Computed values

Q: What does r²SCAN give for an O atom (bonded to 1 In and 2 Ga; 2.93 Å from the defect) at an O vacancy holding one H (charge +1; as H on metal; the missing O was bonded to 1 In, 2 Ga and 1 Zn; nearest metals Ga at 1.9 Å, Ga at 2.2 Å, In at 2.3 Å, Zn at 2.5 Å and Ga at 3.0 Å) in low-density amorphous structure of InGaZnO₄ at 4.75 grams per cubic centimetre (remark: such values missed their lab check; a learned potential made the glass)?
A: The quadrupole coupling C_Q of ¹⁷O is 5.80 MHz and the field-gradient asymmetry η is 0.09.

Task: estimate the LAK on r²SCAN geometries result for an O atom (neighbours Ga at 1.83 Å (which has 4 O), Zn at 1.95 Å (4 O), Zn at 2.03 Å (5 O), In at 2.19 Å (5 O); 3.55 Å from the defect) at interstitial H (charge -1; as H on metal; nearest metals Zn at 1.7 Å, In at 1.9 Å, In at 2.9 Å, Zn at 3.1 Å and In at 3.5 Å) in amorphous phase of In-Ga-Zn-O with 5:1:3 cation stoichiometry (remark: such values missed their lab check; a learned potential made the glass; usually not the lowest form at this charge; includes a lasting rearrangement of the glass).
Answer: quadrupole coupling C_Q of ¹⁷O 2.24 MHz and field-gradient asymmetry η 0.79

Q: What does LAK on r²SCAN geometries give for an O atom (bonded to 1 In, 1 Ga and 2 Zn at 1.87 to 2.16 Å) in amorphous In-Ga-Zn oxide (In:Ga:Zn = 2:1:2) (defect-free, quenched sample 2) (remark: such values missed their lab check; a learned potential made the glass; the sign means little, as η is near 1)?
A: The quadrupole coupling C_Q of ¹⁷O is 2.42 MHz.

Task: estimate the LAK on r²SCAN geometries result for an O atom (bonded to 1 In, 1 Ga and 1 Zn at 1.83 to 2.08 Å) in amorphous phase of In-Ga-Zn-O with 1:3:2 cation stoichiometry (defect-free, quenched sample 4) (remark: such values missed their lab check; a learned potential made the glass).
Answer: quadrupole coupling C_Q of ¹⁷O 4.03 MHz

Q: What does r²SCAN give for an O atom (neighbours Zn at 1.92 Å (which has 4 O), Zn at 1.96 Å (3 O), In at 2.17 Å (5 O), In at 2.29 Å (6 O); 3.41 Å from the defect) at an O vacancy holding one H (charge -1; as H on metal; the missing O was bonded to 1 In, 1 Ga and 2 Zn; nearest metals Zn at 1.9 Å, Zn at 1.9 Å, In at 2.5 Å, Ga at 2.9 Å and In at 3.4 Å) in amorphous phase of In-Ga-Zn-O with 1:1:2 cation stoichiometry (remark: such values missed their lab check; a learned potential made the glass; it may ionize in a larger cell; metals trap two of the electrons, and in HSE06 such forms are almost never as stable as charge +1; includes a lasting rearrangement of the glass)?
A: The quadrupole coupling C_Q of ¹⁷O is 2.18 MHz and the field-gradient asymmetry η is 0.27.

Task: estimate the LAK on r²SCAN geometries result for an O atom (bonded to 4 Zn; 3.38 Å from the defect) at interstitial H (charge +1; as a hydroxyl; nearest metals Zn at 2.4 Å, Zn at 2.5 Å, Zn at 2.5 Å, Zn at 2.6 Å and Zn at 2.6 Å) in amorphous gallium zinc oxide with an atomic Ga:Zn ratio of 1:5 (remark: such values missed their lab check; a learned potential made the glass).
Answer: quadrupole coupling C_Q of ¹⁷O -1.98 MHz

Q: What does r²SCAN give for an O atom (bonded to 1 In and 2 Ga at 1.81 to 2.10 Å) in amorphous phase of In-Ga-Zn-O with 4:2:3 cation stoichiometry (defect-free, quenched sample 6) (remark: such values missed their lab check; a learned potential made the glass)?
A: The quadrupole coupling C_Q of ¹⁷O is 5.15 MHz and the field-gradient asymmetry η is 0.21.

Task: estimate the HSE06 on r²SCAN geometries result for an O atom (bonded to 3 In at 2.06 to 2.09 Å) in amorphous In-Ga-Zn oxide (In:Ga:Zn = 10:1:1) (defect-free, quenched sample 3) (remark: such values missed their lab check; a learned potential made the glass).
Answer: quadrupole coupling C_Q of ¹⁷O 5.02 MHz